Calculations on PbZn5S5Se (P3m1) (in the HgZn5S5Se lattice) with PBEsol yield an effective mass of electrons of 0.94 m_e. Calculations on Mn6C2O (P42/mnm) with HSE12 yield a magnetic moment per atom of 2.40 μB/atom.